DFT results

| formula | space group | case | functional | remark | result |
|---|---|---|---|---|---|
| CNH2 adsorbed on the Al/Rh termination of RhAl(110) | - | - | RPBE//rev-vdW-DF2 | the same calculation in rev-vdW-DF2 missed its lab check | energy of formation from CH4(g), NH3(g) and H2(g) 2.06 eV |
| the aqueous reaction HF + SiCl(OSiH3)3 → HCl + SiF(OSiH3)3 | - | undissociated molecules at 1 mol/L in pure water, no explicit solvent | LC-ωPBE-D3(BJ)/SMD//B3LYP-D4 | checked against only a few measurements; the continuum hydrates HF too weakly | ΔG of reaction (25 °C) -37.8 kJ/mol |
| the aqueous equilibrium [Cu(C6H5O7)(H2O)3]⁻ ⇌ [Cu(C6H5O7)(OH)(H2O)]²⁻ + H2O + H⁺ | - | ligand, in any protonation state: citrate | PBE0-D3(BJ)/SMD//B3LYP-D4 with no outer waters and a literature proton hydration energy | the same calculation in ωB97M-V/SMD missed its lab check; the method's mean absolute error on like measurements is 4.1 log units | acid dissociation exponent at 25 °C 10.0 |
| Dy-doped polar orthorhombic ZrO2 (Pca2₁) with Dy on 18.8% of cation sites and charge-compensating vacancies on 4.69% of O sites | - | zero external stress, random alloy modelled by one Zr26Dy6O61 SQS | r²SCAN+rVV10 | not checked against measurements; the polar phase is strongly distorted; a more distorted form of the stress-free polar phase is lower | lattice parameter a 5.245 Å; unit-cell parameter b 5.134 Å; unit-cell parameter c 5.167 Å |
| the aqueous equilibrium [Cu(H2O)6]²⁺ + C6H5N3 ⇌ [Cu(C6H5N3)(H2O)5]²⁺ + H2O | - | ligand, in any protonation state: benzotriazole | PBE0-D3(BJ)/SMD//B3LYP-D4 with no outer waters | the same calculation in ωB97M-V/SMD missed its lab check; the method's mean absolute error on like measurements is 8.8 log units; a structure keeps a stray imaginary mode | log K for binding at 25 °C 3.3 |
| gas-phase ion-pair formation e⁻ + Hf(NMe2)3(OMe) → Hf(NMe2)2(OMe)⁺ + NMe2⁻ + e⁻ | - | - | r²SCAN-D4//ωB97X-D3(BJ) | not checked against measurements | minimum energy thermochemically required for the reaction at 0 K 8.89 eV |
| reaction RuCp2* + O* → Ru(cyclo[CCHCHCHCH])(Cp)* + OH* on Ru(0001) | - | - | optB88-vdW//rev-vdW-DF2 | the same calculation in rev-vdW-DF2 missed its lab check | activation energy relative to the separately adsorbed reactants 0.83 eV |
| an isolated pair of neutral La and Ir atoms | - | lowest electronic state found, relative to the separate atoms | scalar-relativistic PBE0 | not checked against measurements; lacks spin-orbit coupling, which matters here | interaction energy at a separation of 1.1 Å 194.6 eV; interaction energy at a separation of 1.2 Å 117.9 eV; interaction energy at a separation of 1.3 Å 70.41 eV; interaction energy at a separation of 1.4 Å 40.62 eV; interaction energy at a separation of 1.5 Å 21.81 eV; interaction energy at a separation of 1.6 Å 9.944 eV |
| Mo(110) with one threefold-site O atom per two top-layer Mo atoms (2×1 periodicity) | - | surface Mo atom (bonded to O and 10 Mo, and to O of the adsorbate; 1.1 Å below the adsorbate-free surface's top heavy atom) beside reacted HCOOH (split into CHO2 (on Mo) and H (on O)), coverage 0.89 × 10¹⁴ cm⁻² | r²SCAN on r²SCAN+rVV10 geometries | other products may be lower | ground-state q_Bader(Mo) 0.59 e; net Bader charge of the core-ionized molybdenum atom, core-hole charge included 0.15 e |
| gaseous Al(NEtMe)2⁺ | - | singlet, cation of: bis(ethylmethylamido)aluminium | ωB97X-D3(BJ) | - | energy of zero-point vibrations 6.065 eV |
| MoSi2 | I4/mmm, No. 139 | unsupported Ø 0.58 nm nanowire with [110] axial orientation, made, 9-atom Mo3Si6 repeat unit | PBEsol on rescaled r²SCAN geometries | partly reconstructed from the ideal cut | calculated band gap 0.21 eV |
| MgO | - | Nb replacing Mg, lowest-energy structure taken separately for each charge | DFT (r2SCAN) | the supercell may bias an open shell's anisotropy; not checked against measurements | algebraically smallest eigenvalue of Pij, the elastic dipole tensor, in the +1 charge state with EF at the valence-band edge (positive if the crystal expands) 6.6 eV; median eigenvalue of Pij for q = +1 and EF = Ev (positive = lattice expansion) 6.6 eV; largest principal elastic dipole component, q = +1, Fermi level referenced to and set at the VBM (positive sign for lattice dilation) 9.0 eV |